Calculations on the reaction Al(CH3)2* → AlCH3* + CH3* (decomposition of an adsorbed fragment; the group's CH3 moves to a surface Si atom that is three or more bonds from its site, and its Al atom bonds to a surface Si atom that is two bonds from its site) at the two atoms of one dimer (Si-Al(CH3)2 and Si-CH3) on otherwise clean Si(001)-2×1 (2.36 nm² cell) with transition-state theory on HSE06-D3(BJ)//r2SCAN+rVV10 (remark: r2SCAN+rVV10 missed its lab check on barriers; a state with two lone dangling bonds may have a lower, spin-polarized form; the reference surface relaxed to a lower form) yield a log₁₀ of the first-order rate constant for barrier crossing at 400 °C, in s⁻¹ of 10.3, a log₁₀ of the first-order rate constant for barrier crossing at 600 °C, in s⁻¹ of 10.7, a log₁₀ of the first-order rate constant for barrier crossing at 800 °C, in s⁻¹ of 11.0 and a log₁₀ of the first-order rate constant for barrier crossing at 1000 °C, in s⁻¹ of 11.1.
With transition-state theory on HSE06-D3(BJ)//r2SCAN+rVV10, we obtain for the etch step (*N)Si(OH)3 + H2O(g) + H2O(g) → *NH + H2O(g) + Si(OH)4(g) (H2O breaking the last Si-N back bond, with a second H2O as the proton's relay; once the site has reacted with 2 H2O) on β-Si3N4(0001) (OH: 6.0 nm⁻², NH: 6.0 nm⁻²) (1.50 nm² cell) (remark: r2SCAN+rVV10 missed its lab check on barriers; a higher saddle may lie on the way; the reference surface relaxed to a lower form; the surface is metastable, as it has a lower form) a log10 of the rate constant in s⁻¹ for reaction from the adsorbed state at 25 °C of -22.5, a log10 of the rate constant in s⁻¹ for reaction from the adsorbed state at 250 °C of -8.4 and a log10 of the rate constant in s⁻¹ for reaction from the adsorbed state at 600 °C of -1.0.
Calculations on the reaction GeCl3* + H* → GeCl2* + HCl(g) (elimination from an adsorbed fragment; the group's Cl leaves with the other site's H) at two bonded surface atoms (Ge-GeCl3 and Ge-H) on otherwise hydrogen-covered germanium (110) surface (1.36 nm² cell) with transition-state theory on HSE06-D3(BJ)//r2SCAN+rVV10 with a ωB97M-V cluster correction (remark: not checked against measurements; the products lie above the transition state) yield a log₁₀ of the first-order rate constant for barrier crossing at 300 °C, in s⁻¹ of -4.8, a log₁₀ of the first-order rate constant for barrier crossing at 400 °C, in s⁻¹ of -2.0 and a log₁₀ of the first-order rate constant for barrier crossing at 500 °C, in s⁻¹ of 0.0.
With transition-state theory on rev-vdW-DF2//r2SCAN+rVV10, we obtain for the reaction Sn-O-H* + InMe3 → Sn-O-InMe2* + CH4 (next cycle's ligand exchange; following O-H* + SnCl4 → O-SnCl3* + HCl and then O-SnCl3* + H2O → O-SnCl2(OH)* + HCl and then O-SnCl2(OH)* + H2O → O-SnCl(OH)2* + HCl and then O-SnCl(OH)2* + H2O → O-Sn(OH)3* + HCl; the grafted Sn is bonded to one O and one OH of the surface) on hydroxylated α-cristobalite SiO2(101) (single silanols, 4.9 OH/nm²) (1.63 nm² cell) (remark: r2SCAN+rVV10 missed its lab check on barriers; other bonds change too; the starting surface has a lower form) a log10 of the rate constant (s⁻¹) for reaction from the adsorbed state at 300 °C of 8.2 and a log10 of the rate constant (s⁻¹) for reaction from the adsorbed state at 400 °C of 8.7.
Calculations on the reaction OH* + H2O2 → OOH* + H2O (surface group's replacement) on hydroxylated rutile SnO2(110) with 4.7 on-top OH and 4.7 bridging OH per square nanometre (1.29 nm² cell) with transition-state theory on rev-vdW-DF2//r2SCAN+rVV10 (remark: not checked against measurements; a lower path may exist; sensitive to the slab's thickness) yield a log10 of the rate constant in s⁻¹ from the adsorbed state at 300 °C of 3.8 and a log10 of the rate constant in s⁻¹ from the adsorbed state at 400 °C of 5.0.
With transition-state theory on HSE06-D3(BJ)//r2SCAN+rVV10 with a ωB97M-V cluster correction, we obtain for the etch step (*Ge)2(*GeH)Si(OH) + H2O(g) + H2O(g) → (*Ge)2Si(OH)2 + *GeH2 + H2O(g) (H2O breaking the Si-Ge dimer bond, with a second H2O as the proton's relay) on Si0.5Ge0.5(100), with OH on each dimer's Si and H on its Ge, on alternate sides of the row (at the Si that starts bonded to O at 1.66, Ge at 2.39, Ge at 2.39 and Ge at 2.46 Å, whose 2.46 Å bond breaks, 1.22 nm² cell) (remark: r2SCAN+rVV10 missed its lab check on barriers; a higher saddle may lie on the way; one random arrangement of the alloy) a log10 of the rate constant in s⁻¹ for reaction from the adsorbed state at 25 °C of -6.8, a log10 of the rate constant in s⁻¹ for reaction from the adsorbed state at 250 °C of 0.6 and a log10 of the rate constant in s⁻¹ for reaction from the adsorbed state at 600 °C of 4.5.
Calculations on the etch step *OH + *OH → *O + H2O(g) (H2O forming from OH and a neighbouring OH; once the site has reacted with 2 HBr) on Y2O3(111) (bixbyite, Ia-3, clean surface) (1.94 nm² cell) with transition-state theory on RPBE//r2SCAN+rVV10 (remark: not checked against measurements; the initial surface may have a lower form; the products lie above the transition state; the saddle may be that of another motion) yield a base-10 logarithm of the rate constant k (s⁻¹) for crossing the activation barrier at 25 °C of -19.8, a base-10 logarithm of the rate constant k (s⁻¹) for crossing the activation barrier at 250 °C of -5.5 and a base-10 logarithm of the rate constant k (s⁻¹) for crossing the activation barrier at 600 °C of 2.0.